Calculated properties

SrMg5Zn2 (space group Immm, No. 71), neutral Mg-site vacancy (10-fold site), supercell of 24 atoms
functional: HSE06 hybrid DFT
density of states within about 0.4 eV of the Fermi level: 0.430 states/eV per atom

Zr2TiNbN4 (space group P-6m2, No. 187), neutral antisite Zr on the Nb sublattice, supercell of 72 atoms
functional: r2SCAN meta-GGA
density of states within about 0.4 eV of the Fermi level: 0.358 states/eV per atom

K2AgCuF6 (space group I4/mmm, No. 139)
functional: optB88-vdW
density of states within about 0.4 eV of the Fermi level: 0.323 states/eV per atom

Ti3Nb2C4 (space group C2/m), Si substituting for C (next to 1 Nb and 5 Ti), 1 in 12
functional: WC
density of states within about 0.4 eV of the Fermi level: 0.380 states/eV per atom